Relaxed structures from a DFT study of these cases:
- interstitial N in Al5W (P6322)
- interstitial N next to a vacancy of Al in Al5W (P6322)
- interstitial N next to a vacancy of W in Al5W (P6322)

They can include metastable forms and reference structures, such as a clean host or a free molecule. Learned potentials proposed many of the starting structures, and made any amorphous part.

A periodic cell (Al179NW36), relaxed in r2SCAN:
216
Lattice="14.607 0 0 -7.3035 12.65 0 0 0 17.6692" pbc="T T T"
Al 8.08 0.001 -0.002
Al -1.513 2.723 0.017
Al 8.106 2.797 0
Al 0.787 4.109 0.028
Al 10.553 4.202 -0.001
Al -1.602 5.609 0.014
Al 3.237 5.607 0
Al 8.122 5.612 0.002
Al -4.039 6.998 0.002
Al 0.824 6.979 0.006
Al -1.631 8.418 0
Al 3.221 8.419 0.002
Al -4.011 9.845 0.004
Al 5.679 9.836 0
Al 8.194 11.05 0
Al -1.637 11.24 0.001
Al 3.211 11.194 0.008
Al 5.473 12.622 0
N 7.298 12.64 0
Al 0.074 0.153 1.873
Al 4.843 0.007 2.185
Al 9.729 0.003 2.206
Al 2.372 1.445 2.171
Al 7.288 1.404 2.204
Al 12.189 1.405 2.213
W 4.857 2.813 2.201
W 9.729 2.812 2.211
Al -2.439 4.223 2.21
Al 2.416 4.213 2.204
Al 7.29 4.217 2.209
Al -0.005 5.633 2.216
Al 4.858 5.619 2.208
Al 9.735 5.62 2.209
W -2.438 7.036 2.216
W 2.43 7.03 2.216
W 7.297 7.027 2.21
Al -0.002 8.428 2.21
Al 4.856 8.427 2.214
Al 9.731 8.435 2.203
Al -2.425 9.839 2.21
Al 2.419 9.829 2.213
Al 7.288 9.876 2.204
W -4.828 11.223 2.229
W -0.006 11.243 2.209
W 4.802 11.216 2.237
W -0.031 2.911 2.311
Al 1.61 0.015 4.37
Al 6.5 0.006 4.41
Al 11.374 0.006 4.419
Al 4.018 1.413 4.391
Al 8.911 1.423 4.416
Al 13.788 1.403 4.393
Al 1.612 2.807 4.438
Al 6.47 2.795 4.415
Al 11.366 2.797 4.412
Al -0.813 4.237 4.445
Al 4.067 4.221 4.417
Al 8.939 4.217 4.419
Al 1.605 5.626 4.417
Al 6.479 5.644 4.419
Al 11.341 5.642 4.423
Al -0.827 7.025 4.427
Al 4.044 7.009 4.423
Al 8.914 7.017 4.416
Al -3.238 8.444 4.417
Al 1.635 8.431 4.426
Al 6.504 8.456 4.408
Al -0.821 9.856 4.42
Al 4.047 9.852 4.427
Al 8.911 9.861 4.413
Al -3.252 11.238 4.418
Al 1.616 11.234 4.416
Al 6.503 11.272 4.355
Al 0 0.002 6.6
Al 4.867 0.007 6.614
Al 9.739 0.003 6.623
W 2.435 1.407 6.627
W 7.302 1.409 6.628
W 12.169 1.409 6.631
Al -0.008 2.805 6.633
Al 4.865 2.808 6.62
Al 9.737 2.813 6.626
Al 2.434 4.221 6.626
Al 7.3 4.218 6.624
Al 12.163 4.22 6.627
W -0.001 5.628 6.634
W 4.871 5.624 6.632
W 9.73 5.627 6.632
Al -2.44 7.033 6.63
Al 2.433 7.029 6.629
Al 7.3 7.034 6.624
Al -4.874 8.441 6.623
Al -0.001 8.438 6.63
Al 4.871 8.436 6.623
W -2.437 9.843 6.628
W 2.434 9.843 6.629
W 7.301 9.844 6.623
Al -0.001 11.25 6.624
Al -4.877 11.257 6.618
Al 4.882 11.25 6.62
Al 3.232 0 8.829
Al 8.103 0 8.833
Al 12.976 0.002 8.836
Al 0.817 1.415 8.835
Al 5.691 1.419 8.832
Al 10.563 1.42 8.838
Al -1.616 2.799 8.84
Al 3.252 2.796 8.833
Al 8.127 2.798 8.833
Al 0.795 4.214 8.836
Al 5.664 4.215 8.831
Al 10.534 4.22 8.839
Al -1.616 5.638 8.837
Al 3.255 5.638 8.835
Al 8.122 5.642 8.834
Al -4.052 7.018 8.836
Al 0.818 7.012 8.838
Al 5.689 7.016 8.837
Al -1.64 8.437 8.836
Al 3.232 8.435 8.832
Al 8.098 8.443 8.837
Al -4.052 9.858 8.832
Al 0.825 9.855 8.835
Al 5.691 9.857 8.835
Al -6.486 11.239 8.833
Al -1.612 11.233 8.83
Al 3.263 11.234 8.833
Al 9.747 -0.001 11.046
Al 2.433 1.396 11.036
Al 7.311 1.403 11.039
W 0.001 2.812 11.043
W 4.875 2.813 11.035
W 9.743 2.811 11.041
Al 2.439 4.218 11.043
Al 7.308 4.218 11.039
Al 0 5.617 11.05
Al 4.871 5.622 11.04
Al 9.743 5.624 11.045
W -2.431 7.028 11.041
W 2.435 7.031 11.038
W 7.307 7.029 11.04
Al -4.867 8.436 11.047
Al 0.003 8.431 11.045
Al 4.87 8.437 11.046
Al -2.432 9.839 11.043
Al 2.442 9.839 11.045
Al 7.302 9.853 11.049
W -4.864 11.244 11.038
W 0.008 11.24 11.038
W 4.875 11.245 11.047
Al -2.427 12.643 11.042
Al 0.002 0.001 11.069
Al 12.188 1.405 11.051
Al -2.427 4.218 11.055
Al 4.076 1.414 13.224
Al 1.625 2.799 13.231
Al 6.497 2.796 13.243
Al 8.946 4.217 13.249
Al 6.484 5.632 13.243
Al 4.048 7.007 13.246
Al 6.509 8.431 13.242
Al -0.784 12.643 13.246
Al -0.792 1.402 13.299
Al 8.931 1.417 13.252
Al 11.359 2.802 13.251
Al -0.785 4.186 13.278
Al 4.07 4.203 13.252
Al -3.244 5.632 13.259
Al 1.622 5.632 13.253
Al -0.815 7.001 13.254
Al 8.921 7.016 13.254
Al -3.224 8.428 13.253
Al 1.648 8.432 13.251
Al -0.817 9.849 13.25
Al -5.681 9.853 13.25
Al 4.071 9.861 13.261
Al -3.261 11.242 13.257
Al 1.619 11.228 13.254
Al 6.51 11.268 13.314
Al -5.679 12.642 13.277
Al 4.085 12.647 13.256
W 2.537 1.429 15.359
W 12.134 1.43 15.441
W 7.312 9.767 15.432
Al 4.877 -0.001 15.459
W 7.312 1.406 15.453
Al 0.066 2.777 15.499
Al 4.881 2.813 15.453
Al 9.734 2.819 15.459
Al -2.415 4.198 15.484
Al 2.44 4.199 15.466
Al 7.3 4.212 15.459
W 0.008 5.612 15.469
W 4.874 5.619 15.453
W 9.74 5.616 15.46
Al -2.429 7.014 15.465
Al 2.437 7.017 15.461
Al 7.303 7.009 15.456
Al -4.862 8.427 15.464
Al 0.007 8.422 15.461
Al 4.87 8.419 15.455
W -2.43 9.832 15.458
W 2.437 9.833 15.459
Al -0.001 11.241 15.46
Al 4.908 11.25 15.465
Al -4.877 11.259 15.456
Al 2.439 12.645 15.467
Al 0.096 0.141 15.796
Al 3.165 2.736 17.642
Al 3.114 0.051 17.652
Al 5.658 1.417 17.655
Al 10.532 1.449 17.665
Al 5.632 4.203 17.663
Al 5.681 6.999 17.667
Al 8.089 8.378 17.661
Al 0.799 9.84 17.667

A periodic cell (Al179NW36), relaxed in r2SCAN:
216
Lattice="14.607 0 0 -7.3035 12.65 0 0 0 17.6692" pbc="T T T"
Al 8.094 0 0.002
Al 5.672 1.421 0.002
Al 10.577 1.423 0.005
Al -1.494 2.708 0.025
Al 8.126 2.793 -0.001
Al 0.807 4.093 0.015
Al 10.556 4.2 0.004
Al -1.599 5.615 0.008
Al 3.247 5.623 0.002
Al 8.131 5.635 0.001
Al -4.043 7.004 0.007
Al 0.825 6.976 0.007
Al -1.641 8.432 0.004
Al 3.226 8.43 0.004
Al 8.095 8.452 0.002
Al -4.042 9.833 0.033
Al 0.814 9.852 0.007
Al 5.706 9.855 -0.001
Al -1.641 11.25 0.018
Al 3.255 11.218 0.003
Al -6.478 11.275 0.001
Al 5.633 12.628 0.015
Al 3.131 0.08 0.05
Al 0.013 0.076 2.145
Al 4.855 0.017 2.211
Al 9.738 -0.001 2.21
Al 2.352 1.448 2.163
Al 7.304 1.405 2.208
Al 12.18 1.408 2.215
W 4.879 2.823 2.217
W 9.737 2.808 2.212
Al -2.431 4.213 2.203
Al 2.424 4.215 2.211
Al 7.301 4.218 2.205
Al 0.003 5.617 2.211
Al 4.866 5.622 2.207
Al 9.741 5.617 2.209
W -2.432 7.031 2.217
W 2.433 7.031 2.215
W 7.304 7.024 2.209
Al 0.001 8.429 2.208
Al 4.868 8.428 2.205
Al 9.734 8.428 2.219
Al -2.43 9.843 2.22
Al 2.432 9.839 2.209
Al 7.3 9.856 2.208
W -4.87 11.246 2.219
W 0.005 11.242 2.216
W 4.851 11.23 2.219
W -0.026 2.858 2.285
Al 1.632 0.013 4.411
Al 6.506 0.008 4.412
Al 11.374 0.003 4.42
Al 4.023 1.426 4.394
Al 8.917 1.422 4.418
Al 13.781 1.422 4.428
Al 1.612 2.809 4.435
Al 6.48 2.796 4.417
Al 11.356 2.799 4.417
Al -0.804 4.231 4.432
Al 4.072 4.224 4.419
Al 8.942 4.216 4.419
Al 1.61 5.635 4.417
Al 6.48 5.64 4.416
Al 11.348 5.638 4.42
Al -0.819 7.017 4.42
Al 4.048 7.012 4.419
Al 8.915 7.01 4.419
Al -3.229 8.437 4.421
Al 1.64 8.435 4.421
Al 6.508 8.443 4.408
Al -0.82 9.855 4.42
Al 4.05 9.853 4.419
Al 8.913 9.856 4.418
Al -3.256 11.231 4.418
Al 1.614 11.231 4.418
Al 6.495 11.244 4.394
Al -0.002 0.002 6.617
Al 4.868 0.006 6.614
Al 9.737 0.002 6.625
W 2.434 1.41 6.624
W 7.302 1.406 6.626
W 12.168 1.408 6.631
Al -0.003 2.815 6.636
Al 4.868 2.81 6.621
Al 9.737 2.812 6.628
Al 2.435 4.224 6.626
Al 7.303 4.218 6.624
Al 12.168 4.219 6.626
W 0 5.627 6.631
W 4.871 5.624 6.628
W 9.736 5.625 6.63
Al -2.435 7.03 6.63
Al 2.434 7.031 6.627
Al 7.301 7.03 6.624
Al -4.871 8.435 6.625
Al 0 8.436 6.627
Al 4.871 8.434 6.622
W -2.433 9.84 6.628
W 2.434 9.843 6.626
W 7.3 9.841 6.62
Al -4.872 11.248 6.621
Al -0.002 11.248 6.626
Al 4.872 11.247 6.622
Al 3.228 -0.001 8.823
Al 8.097 0 8.835
Al 12.967 0.001 8.833
Al 0.819 1.42 8.831
Al 5.69 1.422 8.829
Al 10.559 1.42 8.839
Al -1.615 2.797 8.84
Al 3.256 2.8 8.827
Al 8.125 2.797 8.834
Al 0.796 4.218 8.836
Al 5.665 4.217 8.831
Al 10.533 4.217 8.838
Al -1.614 5.637 8.838
Al 3.256 5.642 8.833
Al 8.125 5.641 8.834
Al -4.046 7.011 8.835
Al 0.819 7.014 8.836
Al 5.689 7.014 8.835
Al -1.641 8.434 8.837
Al 3.228 8.436 8.832
Al 8.096 8.436 8.832
Al -4.049 9.855 8.83
Al 0.82 9.856 8.836
Al 5.686 9.856 8.828
Al -1.614 11.23 8.831
Al 3.256 11.231 8.832
Al 8.121 11.231 8.827
Al 2.44 1.408 11.021
Al 7.307 1.406 11.04
Al 12.176 1.405 11.048
W 0.006 2.811 11.042
W 4.875 2.815 11.035
W 9.741 2.811 11.045
Al 2.442 4.225 11.038
Al 7.309 4.22 11.04
Al 0.001 5.621 11.048
Al 4.872 5.624 11.04
Al 9.744 5.62 11.047
W -2.432 7.026 11.045
W 2.433 7.033 11.038
W 7.306 7.029 11.042
Al -4.865 8.426 11.038
Al -0.002 8.434 11.047
Al 4.864 8.435 11.042
Al -2.436 9.838 11.045
Al 2.433 9.84 11.044
Al 7.292 9.841 11.03
W -4.87 11.241 11.031
W 0 11.243 11.045
W 4.866 11.243 11.04
Al -2.43 12.647 11.033
Al 2.436 12.649 11.045
Al 7.3 12.645 11.041
Al -2.429 4.216 11.051
Al 4.074 1.428 13.224
Al 1.627 2.811 13.226
Al 6.497 2.801 13.247
Al 6.483 5.632 13.248
Al 4.044 7.008 13.248
Al 6.495 8.417 13.244
Al 8.901 9.829 13.225
Al -3.264 11.243 13.246
Al -5.661 12.64 13.211
Al -0.79 12.649 13.249
Al 11.389 -0.001 13.254
Al -0.796 1.409 13.256
Al 8.925 1.419 13.253
Al 11.367 2.789 13.261
Al -0.784 4.204 13.264
Al 4.074 4.207 13.257
Al 8.956 4.21 13.255
Al -3.24 5.629 13.265
Al 1.621 5.643 13.25
Al -0.819 7.005 13.256
Al 8.919 7.005 13.254
Al -3.234 8.432 13.258
Al 1.639 8.434 13.253
Al -0.83 9.854 13.26
Al 4.05 9.852 13.253
Al 1.61 11.228 13.256
Al 6.478 11.231 13.256
W 2.49 1.439 15.376
W 7.281 9.786 15.431
Al -4.887 11.152 15.415
Al 4.886 0.011 15.461
W 7.311 1.406 15.457
W 12.214 1.388 15.469
Al 0.035 2.8 15.472
Al 4.879 2.823 15.452
Al 9.751 2.806 15.465
Al -2.404 4.192 15.493
Al 2.438 4.214 15.467
Al 7.311 4.216 15.464
W 0.011 5.617 15.465
W 4.876 5.628 15.455
W 9.748 5.61 15.462
Al -2.43 7.019 15.469
Al 2.434 7.023 15.463
Al 7.304 7.016 15.463
Al 0.001 8.428 15.472
Al 4.86 8.424 15.464
Al 9.731 8.407 15.473
W 2.426 9.837 15.461
W -2.464 9.858 15.471
Al -0.008 11.246 15.469
Al 4.87 11.224 15.464
Al 2.441 12.646 15.466
Al 7.292 12.638 15.503
N -5.671 12.576 16.538
Al 3.225 2.781 17.666
Al 5.649 4.21 17.666
Al 5.693 7.011 17.667

A periodic cell (Al180NW35), relaxed in r2SCAN:
216
Lattice="14.607 0 0 -7.3035 12.65 0 0 0 17.6692" pbc="T T T"
Al 12.981 0.054 0.013
Al 5.685 1.432 -0.001
Al 0.791 1.49 0.02
Al 3.226 2.817 0.013
Al 8.114 2.799 0.003
Al -1.599 5.588 0.019
Al -1.65 8.427 0
Al 3.227 8.42 0.005
Al -4.055 9.869 -0.001
Al -1.621 11.232 0.001
Al 3.26 11.223 0
Al 0.788 12.645 0
Al 0.697 4.193 0.065
N 1.585 2.861 1.166
Al 4.882 0.02 2.2
Al 7.323 1.402 2.209
Al 12.143 1.364 2.209
Al 2.505 1.459 2.242
W 4.937 2.814 2.226
W 9.757 2.815 2.204
Al 2.525 4.199 2.25
Al 7.329 4.223 2.207
Al 12.15 4.249 2.217
Al 4.897 5.613 2.204
Al 9.739 5.634 2.207
Al -0.061 5.716 2.233
W -2.458 7.044 2.213
W 2.422 6.977 2.202
W 7.312 7.038 2.205
Al -0.014 8.441 2.204
Al 4.863 8.42 2.206
Al -4.878 8.454 2.205
Al 2.429 9.821 2.208
Al 7.294 9.834 2.204
Al -2.447 9.855 2.207
W 0.003 11.237 2.209
W 4.856 11.217 2.215
W -4.898 11.321 2.19
Al 2.435 12.637 2.208
Al 7.242 12.564 2.237
Al 6.519 0.006 4.415
Al 1.615 0.088 4.398
Al 4.072 1.432 4.446
Al 8.945 1.424 4.42
Al -0.82 1.466 4.39
Al 6.521 2.799 4.425
Al 11.415 2.79 4.4
Al -0.748 4.202 4.395
Al 4.127 4.207 4.434
Al 8.974 4.218 4.42
Al 1.567 5.578 4.398
Al 6.503 5.635 4.419
Al -3.262 5.665 4.432
Al -0.849 7.031 4.448
Al 4.037 6.989 4.414
Al 8.917 7.03 4.419
Al 1.631 8.404 4.414
Al 6.503 8.428 4.42
Al -3.243 8.452 4.42
Al 4.037 9.832 4.42
Al -5.699 9.896 4.412
Al -0.834 9.859 4.416
Al 1.617 11.214 4.414
Al 6.454 11.206 4.442
Al -3.273 11.257 4.411
Al 4.075 12.632 4.433
Al 1.598 2.773 4.495
Al -0.006 0.01 6.628
W 7.308 1.406 6.625
W 12.162 1.394 6.641
Al -0.013 2.812 6.61
Al 4.882 2.813 6.646
Al 9.751 2.813 6.623
Al -2.426 4.222 6.627
Al 7.314 4.218 6.628
W -0.004 5.636 6.644
W 4.868 5.618 6.627
W 9.74 5.628 6.63
Al -2.445 7.037 6.637
Al 2.429 7.014 6.624
Al 7.304 7.03 6.626
Al -4.876 8.448 6.625
Al 0 8.437 6.637
Al 4.863 8.423 6.625
W -2.438 9.844 6.624
W 2.43 9.83 6.623
W 7.3 9.842 6.628
Al 0 11.243 6.624
Al 4.862 11.234 6.638
Al -4.876 11.263 6.62
Al -2.429 12.644 6.638
Al 2.431 12.645 6.632
W 2.458 1.4 6.669
Al 2.441 4.213 6.656
Al 3.233 -0.001 8.847
Al 8.095 0 8.838
Al 0.821 1.423 8.843
Al 5.692 1.422 8.842
Al 10.557 1.419 8.835
Al 8.13 2.796 8.832
Al 12.991 2.792 8.838
Al 0.791 4.216 8.841
Al 5.668 4.22 8.84
Al 10.534 4.216 8.832
Al -1.616 5.64 8.84
Al 3.255 5.638 8.842
Al 8.125 5.64 8.835
Al -4.053 7.018 8.837
Al 0.82 7.013 8.84
Al 5.69 7.011 8.835
Al -1.644 8.437 8.838
Al 3.225 8.428 8.832
Al 8.095 8.435 8.835
Al -4.053 9.86 8.831
Al 0.821 9.855 8.838
Al 5.689 9.851 8.837
Al -6.483 11.236 8.832
Al -1.614 11.227 8.839
Al 3.253 11.223 8.837
Al 5.662 12.646 8.837
Al 3.258 2.798 8.852
Al 0 0 11.045
Al 4.87 0.001 11.047
Al 7.304 1.408 11.044
Al 12.172 1.404 11.04
W -0.001 2.81 11.048
W 4.872 2.814 11.048
W 9.738 2.811 11.04
Al -2.433 4.218 11.044
Al 7.306 4.214 11.043
Al 0.001 5.622 11.047
Al 4.869 5.621 11.044
Al 9.739 5.624 11.04
W -2.437 7.029 11.043
W 2.436 7.029 11.044
W 7.304 7.029 11.042
Al -4.869 8.437 11.043
Al -0.002 8.434 11.045
Al 4.868 8.434 11.043
Al -2.438 9.839 11.043
Al 2.435 9.835 11.043
Al 7.303 9.841 11.043
W -4.87 11.244 11.043
W -0.001 11.243 11.043
W 4.869 11.243 11.043
Al 2.431 12.647 11.043
Al 2.433 1.409 11.054
Al 2.434 4.217 11.056
Al 6.513 0.001 13.25
Al 8.919 1.419 13.249
Al 11.347 2.797 13.241
Al 8.944 4.219 13.245
Al -3.252 5.641 13.249
Al 6.488 5.637 13.244
Al -0.82 7.01 13.249
Al 4.052 7.013 13.246
Al 8.918 7.015 13.248
Al 1.641 8.429 13.25
Al 6.508 8.434 13.249
Al -5.691 9.857 13.25
Al -0.824 9.854 13.248
Al 1.612 11.222 13.248
Al 4.068 12.644 13.242
Al 1.64 0.002 13.252
Al 4.049 1.423 13.254
Al 13.782 1.425 13.251
Al 1.608 2.802 13.269
Al 6.482 2.798 13.255
Al -0.792 4.214 13.256
Al 4.069 4.214 13.263
Al 1.62 5.631 13.257
Al -3.229 8.429 13.253
Al 4.049 9.852 13.254
Al -3.256 11.228 13.252
Al 6.477 11.232 13.253
Al 14.598 0.01 15.447
W 12.136 1.39 15.424
Al 9.73 2.814 15.45
Al 12.162 4.216 15.444
W -0.004 5.634 15.445
W 4.896 5.633 15.437
Al 2.444 7.023 15.45
Al 4.872 0.001 15.455
W 2.442 1.395 15.458
W 7.31 1.405 15.462
Al -0.013 2.81 15.511
Al 4.869 2.818 15.459
Al 2.431 4.217 15.503
Al 7.309 4.219 15.454
W 9.736 5.628 15.452
Al -2.435 7.021 15.462
Al 7.305 7.033 15.455
Al -4.868 8.436 15.457
Al -0.004 8.431 15.452
Al 4.871 8.433 15.46
W -2.435 9.836 15.459
W 2.431 9.826 15.464
W 7.299 9.839 15.456
Al -4.869 11.246 15.452
Al -0.004 11.24 15.46
Al 4.865 11.246 15.462
Al 2.428 12.639 15.451
Al 3.239 0.011 17.644
Al 10.541 1.413 17.647
Al 12.958 2.765 17.646
Al 3.279 5.632 17.647
Al 0.826 6.997 17.646
Al -6.486 11.237 17.646
Al 5.658 4.212 17.661
Al 10.511 4.225 17.654
Al 8.116 5.644 17.658
Al -4.047 7.012 17.665
Al 5.692 7.008 17.662
Al 8.096 8.435 17.657
Al 0.818 9.849 17.667
Al 5.689 9.867 17.666

A periodic cell (Al180NW35), relaxed in r2SCAN:
216
Lattice="14.607 0 0 -7.3035 12.65 0 0 0 17.6692" pbc="T T T"
Al 13.005 0.021 0.009
Al 8.115 2.797 0
Al 3.22 8.423 0.002
Al 5.684 9.854 0.001
Al 3.273 11.23 -0.001
Al 0.117 2.588 1.961
Al 12.119 1.325 2.212
Al 2.494 1.354 2.219
Al 7.304 1.408 2.203
W 4.872 2.813 2.207
W 9.761 2.823 2.196
Al 2.52 4.214 2.204
Al 7.299 4.216 2.199
Al 12.086 4.33 2.202
Al 4.873 5.617 2.205
Al 9.711 5.651 2.204
Al -0.068 5.752 2.192
W 2.395 6.983 2.208
W 7.29 7.028 2.207
W -2.471 7.088 2.208
Al 4.853 8.416 2.209
Al -0.017 8.468 2.203
Al 9.723 8.45 2.206
Al 2.426 9.828 2.208
Al 7.289 9.813 2.21
Al -2.451 9.854 2.207
W 4.852 11.222 2.232
W -4.881 11.251 2.212
W -0.001 11.252 2.207
Al -2.432 12.648 2.185
Al 2.421 12.637 2.204
Al 7.309 12.551 2.177
N -0.719 4.059 2.685
Al 1.628 0.02 4.432
Al 6.513 0.006 4.411
Al 4.066 1.419 4.432
Al 8.929 1.421 4.411
Al 13.759 1.367 4.45
Al 6.497 2.794 4.415
Al 11.369 2.767 4.425
Al 4.114 4.203 4.437
Al 8.951 4.22 4.416
Al 1.62 5.609 4.435
Al 6.49 5.637 4.422
Al 11.336 5.663 4.44
Al -0.847 7.045 4.439
Al 4.035 6.99 4.419
Al 8.911 7.021 4.422
Al 1.628 8.42 4.418
Al 6.496 8.421 4.424
Al -3.249 8.458 4.425
Al 4.033 9.83 4.424
Al -0.834 9.858 4.415
Al 8.905 9.863 4.422
Al -3.262 11.243 4.419
Al 1.608 11.217 4.419
Al 6.465 11.201 4.431
Al 1.636 2.755 4.461
Al -0.808 4.17 4.53
Al 4.054 12.61 4.454
W 7.312 1.407 6.622
Al 0.009 2.777 6.619
Al 4.885 2.808 6.637
Al 9.741 2.807 6.632
Al 7.31 4.218 6.63
Al 12.151 4.214 6.646
W -0.003 5.63 6.628
W 4.876 5.62 6.632
W 9.731 5.625 6.636
Al -2.445 7.036 6.639
Al 2.432 7.025 6.628
Al 7.301 7.026 6.63
Al -0.001 8.438 6.633
Al 4.865 8.425 6.632
Al 9.73 8.438 6.631
W -2.439 9.844 6.629
W 2.431 9.833 6.629
W 7.301 9.836 6.629
Al -4.868 11.246 6.635
Al -0.002 11.243 6.626
Al 4.865 11.229 6.646
Al -2.427 12.644 6.636
Al 2.425 12.645 6.643
W 2.458 1.393 6.663
W 12.154 1.376 6.667
Al 2.447 4.206 6.656
Al 7.298 12.635 6.656
Al 8.096 0 8.84
Al 0.825 1.413 8.849
Al 5.694 1.417 8.838
Al 10.556 1.418 8.846
Al -1.613 2.792 8.838
Al 3.261 2.79 8.845
Al 8.124 2.794 8.838
Al 0.79 4.213 8.832
Al 5.667 4.218 8.839
Al 10.529 4.215 8.842
Al -1.614 5.639 8.836
Al 3.257 5.64 8.836
Al 8.123 5.638 8.839
Al 0.821 7.01 8.834
Al 5.69 7.012 8.838
Al 10.555 7.012 8.84
Al -1.641 8.434 8.837
Al 3.228 8.433 8.837
Al 8.095 8.433 8.839
Al 5.693 9.849 8.844
Al -4.048 9.85 8.839
Al 0.824 9.854 8.838
Al -6.479 11.225 8.844
Al -1.61 11.225 8.839
Al 3.256 11.227 8.842
Al -4.066 12.642 8.844
Al 5.662 12.643 8.851
Al 2.439 1.4 11.042
Al 7.307 1.406 11.044
Al 12.177 1.404 11.046
W 0.002 2.812 11.038
W 4.876 2.811 11.039
W 9.738 2.812 11.042
Al -2.431 4.217 11.046
Al 2.438 4.218 11.039
Al 7.306 4.216 11.045
Al 0 5.619 11.035
Al 4.873 5.623 11.041
Al 9.739 5.622 11.045
W -2.435 7.027 11.041
W 2.436 7.029 11.038
W 7.305 7.029 11.042
Al 0.003 8.434 11.042
Al 4.869 8.435 11.048
Al 9.736 8.433 11.046
Al -2.433 9.839 11.043
Al 2.438 9.836 11.046
W -4.864 11.24 11.043
W 0.004 11.242 11.042
W 4.871 11.241 11.05
Al -2.426 12.646 11.047
Al 2.436 12.647 11.045
Al 7.303 9.843 11.051
Al -7.3 12.645 11.056
Al 4.061 1.421 13.238
Al 8.92 1.42 13.248
Al 1.621 2.798 13.23
Al 11.354 2.79 13.239
Al 4.081 4.213 13.241
Al 8.948 4.217 13.249
Al -3.247 5.642 13.247
Al 1.624 5.64 13.234
Al 6.487 5.64 13.248
Al -0.82 7.013 13.236
Al 4.053 7.012 13.245
Al -3.23 8.44 13.244
Al 1.643 8.433 13.249
Al 6.511 8.435 13.25
Al -0.822 9.857 13.245
Al 1.615 11.223 13.249
Al -5.663 12.644 13.248
Al 4.079 12.646 13.247
Al -0.807 1.414 13.253
Al 6.487 2.797 13.251
Al -0.774 4.197 13.251
Al 8.918 7.012 13.252
Al -5.687 9.856 13.251
Al 4.058 9.86 13.259
Al -3.257 11.236 13.254
Al 6.492 11.252 13.281
Al -0.79 12.649 13.251
W 2.481 1.412 15.388
W 12.169 1.399 15.437
Al 9.74 2.812 15.445
Al -2.418 4.214 15.413
Al 2.448 4.208 15.423
W 0.006 5.647 15.407
Al -2.433 7.039 15.446
Al 2.439 7.027 15.449
Al -0.002 8.44 15.447
W 7.304 9.821 15.449
Al 2.438 12.64 15.447
Al 4.86 0.003 15.462
W 7.311 1.409 15.459
Al 0.053 2.749 15.485
Al 4.863 2.813 15.458
Al 7.301 4.216 15.459
W 4.874 5.624 15.45
W 9.742 5.62 15.458
Al 7.305 7.028 15.456
Al -4.871 8.437 15.457
Al 4.868 8.434 15.455
W -2.437 9.84 15.456
W 2.437 9.838 15.464
Al -0.005 11.248 15.457
Al -4.88 11.257 15.457
Al 4.89 11.255 15.468
Al 0.055 0.055 15.552
Al 3.106 0.049 17.646
Al 10.546 1.409 17.642
Al 12.991 2.762 17.572
Al 0.795 4.206 17.555
Al 10.523 4.216 17.647
Al -1.616 5.649 17.62
Al 3.258 5.634 17.644
Al 0.816 7.006 17.64
Al 8.087 0.002 17.663
Al 5.662 1.422 17.66
Al 3.134 2.736 17.654
Al 5.628 4.2 17.659
Al 8.11 5.635 17.659
Al 5.688 7.011 17.659
Al 10.549 7.024 17.661
Al 8.088 8.439 17.661
Al -1.649 8.451 17.662
Al -4.063 9.87 17.664
Al 0.815 9.865 17.662
Al -1.639 11.246 17.663
Al 8.106 11.235 17.66
